First-principles data

crystal	theory	remark	reaction energy for separately adsorbed reactants and products [eV]
HCHO* → CH2* + O* on Si-terminated HfSi(210) (b < c < a)	rev-vdW-DF2	not checked against measurements	-1.64